Calculated properties

the reaction Mo(acac)* + O* → Mo(CH3C(O)CHC(CH2)O)* + OH* on Mo(321), acac: acetylacetonate by rev-vdW-DF2 (remark: this method puts whole depositions too far uphill) => reaction energy at infinite separation of the adsorbed species 0.08 eV
hydroxylated monoclinic HfO2(-111) surface with terminal and bridging OH densities of 2.3 and 2.3 nm⁻², respectively, reaction O-Hf(NEtMe)3* + O → O-Hf(NEtMe)2(NMeCHMe)* + OH (hydrogen abstraction by a radical; following O-H* + Hf(NEtMe)4 → O-Hf(NEtMe)3* + HNEtMe; the grafted Hf is bonded to two O of the surface), 1.31 nm² cell by HSE06-D3(BJ)//r2SCAN+rVV10 (remark: not checked against measurements) => energy change on going from the separated reactants to the separated products -0.59 eV, reaction energy at the most stable site found, from separated reactants to separated products -0.65 eV
the reaction MoO2Cl2* + Si* → MoO2Cl* + SiCl* on Si-terminated hexagonal MoSi2(10-11) by optB88-vdW//rev-vdW-DF2 (remark: this method puts whole depositions too far uphill) => reaction energy at infinite separation of the adsorbed species -0.32 eV
the reaction CH2NH2* → CH2NH* + H* on Ru(10-15) by rev-vdW-DF2 (remark: not checked against measurements) => reaction energy at infinite separation of the adsorbed species -0.28 eV
the reaction Sc(C2H4)Br2* → ScBr2* + C2H4* on Al/Sc-terminated Al3Sc(111) by optB88-vdW//rev-vdW-DF2 (remark: this method puts whole depositions too far uphill) => reaction energy at infinite separation of the adsorbed species 0.07 eV
hydroxylated wurtzite ZnO(0001) with 5.6 bridging OH/nm², reaction O-H* + ZnEt2 → O-ZnEt* + C2H6 (first ligand exchange), 1.08 nm² cell by RPBE//r2SCAN+rVV10 (remark: not checked against measurements; other bonds change too; the polar slab has an unscreened field) => energy change on going from the separated reactants to the separated products -1.10 eV, desorption energy E_des (gaseous product) -0.33 eV
Al(CH3CH(CH2)CH3)Cl2* → AlCl2* + CH3CH(CH2)CH3* on IrAl(110) (mixed Al/Ir termination) by r2SCAN+rVV10//rev-vdW-DF2 (remark: this method puts whole depositions too far uphill) => reaction energy at infinite separation of the adsorbed species -0.27 eV
the reaction AlHBr2* → AlHBr* + Br* on Al-terminated Al3Ti(110) by optB88-vdW//rev-vdW-DF2 (remark: this method puts whole depositions too far uphill) => reaction energy at infinite separation of the adsorbed species 0.28 eV